DFT results

| Crystal | Symmetry | Case | Functional | Remark | Substitution energy [eV] |
|---|---|---|---|---|---|
| Nb₄IrPd₃Si₄ | #6 | Ge(Si) (site 4 of 4), 1 out of 8 | optB88-vdW | doubtful: it includes the strain energy of another functional's geometry | 0.86 |